Computed values

Formula	Space group	System	Method	Remark	Result
decomposition of surface-bound C₂H₅ to surface-bound CH₃ and CH₂ on silicon-terminated NiSi₂(111)	-	-	rev-vdW-DF2	not checked against measurements	reaction energy (each species adsorbed separately) 0.46 eV
layered hexagonal (held flat) Al0.75Sc0.25N with Zn on 2.08% of the cation sites and O on 2.08% of the anion sites	-	stress-free, one quasi-random Al35Sc12ZnN47O cell	r2SCAN+rVV10	-	effective coordination number of Al 4.6; mean bond length of Al 1.967 Å; effective coordination number of Sc 4.9; mean bond length of Sc 2.101 Å; effective coordination number of Zn 4.3; mean bond length of Zn 2.049 Å
amorphous In-Ga-Zn oxide (In:Ga:Zn = 3:1:2)	-	In atom (bonded to 4 O at 2.04 to 2.14 Å), defect-free, quenched sample 5	HSE06 on r2SCAN geometries	such values missed their lab check, which had only other elements; a learned potential made the glass; the sign means little, as η is near 1	quadrupole coupling C_Q of ¹¹⁵In 307 MHz
unsupported (112̄0) nanosheet of 3 cation layers taken from the wurtzite polymorph of AlN (P6_3mc)	-	without adsorbed species	LDA on r2SCAN+rVV10 geometries	not checked against measurements	surface energy (mean of both faces) 2.7 J/m²; energy relative to the bulk wurtzite (P63mc) phase 1480.9 meV per cation; magnitude of the difference between its faces' vacuum levels 0.00 eV
alpha-gallium nitride	-	V_Ga-As_N pair, total spin moment of 1 μB in the -2 charge state and 0 μB in the -3 charge state	HISS	such values missed their lab check	vertical emission energy if radiative (electron capture at charge -2) 0.19 eV; vertical photoionization energy (electron release from charge -3) 1.32 eV; vertical emission energy if radiative (hole capture at charge -3) 2.74 eV; vertical photoionization energy (hole release from charge -2) 3.87 eV
c-silicon	-	Ta_Si defect, off-centre Ta configuration, q = +1, n_def = 1 × 10^20 cm^-3, phonon–electron scattering omitted	HSE06 (partly with r2SCAN force constants) + T-matrix and Boltzmann transport	the same calculation in r2SCAN missed its lab check on dopants that give free carriers; from a small supercell, whose images affect the defect strongly	mean phonon-defect scattering rate (1 THz) 1.4 ns⁻¹; mean phonon-defect scattering rate (1.5 THz) 13 ns⁻¹; mean phonon-defect scattering rate (2 THz) 240 ns⁻¹; mean phonon-defect scattering rate (3 THz) 170 ns⁻¹; mean phonon-defect scattering rate (4 THz) 180 ns⁻¹; mean phonon-defect scattering rate (6 THz) 150 ns⁻¹
fcc nickel	-	Ni vacancy hopping, path: a nearest-neighbour hop	RPBE	this method missed its lab check	migration barrier at a hydrostatic volume change of -1.5% 1.089 eV; migration barrier at a hydrostatic volume change of +1.5% 1.025 eV; migration barrier at -2% biaxial strain in the (111) plane in the most favourable orientation 1.110 eV; migration barrier at +2% biaxial strain in the (111) plane in the most favourable orientation 0.978 eV; migration barrier at -1% strain under uniaxial stress along [100] in the most favourable orientation 1.025 eV; migration barrier at +1% strain under uniaxial stress along [100] in the most favourable orientation 0.981 eV
gas-phase electron-impact dissociative ionization TeO₃ + e⁻ → O⁺ + TeO₂ + 2e⁻	-	-	r2SCAN-D4//ωB97X-D3(BJ)	not checked against measurements	thermochemical threshold energy at 0 K 15.68 eV
wurtzite beryllium oxide	P6₃mc, #186	B_Be defect, q = +1, defect density 1×10²⁰ cm⁻³, RTA at 300 K, without phonon-carrier scattering	PBEsol (partly with r2SCAN force constants) + T-matrix and Boltzmann transport	the same calculation in r2SCAN missed its lab check on dopants that give free carriers; the defect's scattering is probably a little low	phonon frequency (below which 50% of the heat is carried) 8.3 THz; phonon mean free path (below which 50% of the heat is carried) 80 nm
a-SiO₂ with 4.1 F/nm²	-	inhibitor layer of (dimethylamino)trimethylsilane (bound by SiMe3(NMe2) → SiC3H9* + C2H6N*, opening a bond of the surface), lateral cell area: 1.45 nm²	ωB97M-V//r2SCAN+rVV10	r2SCAN+rVV10 missed its lab check on layers' densities and losses; one more molecule would fit; one patch of a glass that a learned potential made; sensitive to the site; the slab has a lower form; this layer may not form	saturation coverage (until sites run out or further molecules gain over 1.5 eV less than the first) 0.7 molecules per nm²
decomposition of chemisorbed or physisorbed CH₃CH(CH₂)CH₃ to surface-bound CH₃C(CH₂)CH₃ and H on Al/Ir-terminated IrAl(110)	-	-	rev-vdW-DF2	this method missed its lab check	activation barrier from the adsorbed reactant 0.51 eV
monoclinic ZrO₂(1̄11), hydroxylated (4.5 bridging OH per nm²)	-	reaction O-H* + MoO2Cl2 → O-MoO2Cl* + HCl at a full inhibitor layer of ethanol (bound by EtOH + OH* → C2H5O* + H2O; 4.5 per nm²), less one molecule per cell,, lateral cell area: 1.33 nm²	optB88-vdW//r2SCAN+rVV10	not checked against measurements; a higher saddle may lie on the way; an unconfirmed saddle	transition-state energy (relative to the separated reactants) -1.63 eV; activation barrier (from the adsorbed state) 0.28 eV; shift of the transition-state energy by the inhibitor (inhibited less uninhibited surface, each at its best site) 0.23 eV
gaseous Co(OMe)2	-	name: dimethoxocobalt	r2SCAN-D4//ωB97X-D3(BJ)	not checked against measurements	vertical ionization energy 8.17 eV; adiabatic ionization energy 7.97 eV; vertical electron affinity 0.88 eV; adiabatic electron affinity 1.20 eV
anatase TiO₂ co-doped with 1 Be and 2 Sb on Ti sites per 8 formula units	-	space group P1, lowest-energy configuration sampled, fully relaxed at zero pressure, a ≤ b in the parent anatase frame, single domain, strain held fixed, 0 K	r2SCAN+rVV10 with PBEsol's Born charges and ε∞	this method missed its lab check	permittivity between fields of ±1 MV/cm (along b) 38.8; polarization induced by 1 MV/cm (along b, in the stiffer sense) 3.15 μC/cm²; energy density stored at 1 MV/cm (along b, in the stiffer sense) 1.52 J/cm³; polarization induced by 1 MV/cm (along b, in the softer sense) 3.54 μC/cm²; energy density stored at 1 MV/cm (along b, in the softer sense) 1.76 J/cm³
bare Ru(0001)	-	reaction Hf(NMe2)4 → C8H23HfN4* + H* (by C-H scission; Hf(NMe2)4 = tetrakis(dimethylamido)hafnium) at a full inhibitor layer of CF3COOH (bound by CF3COOH → C2O2F3* + ½ H2; 6.3 per nm²), 1.57 nm² cell, gas at 10 Pa	transition-state theory on r2SCAN+rVV10	not checked against measurements; a higher saddle may lie on the way; other bonds change too; the inhibitors move aside, over an unknown barrier; with estimated vibrations	log10 of the reverse rate constant in s⁻¹ (250 °C) 0.7; log10 of the reaction probability per collision (250 °C) -27.6
zinc selenide (ZnSe)	F4̄3m, #216	Al on Zn's site at the coherent twin boundary on (111), rotational twin, defect charge q = +1	HSE06 on r2SCAN geometries	not checked against measurements	segregation energy (on the site nearest the fault plane, negative if bound, from the side of the polar fault on which the guest's energy is lower) 0.008 eV; segregation energy (on the lowest site near the fault, negative if bound, from the side of the polar fault on which the guest's energy is lower) -0.009 eV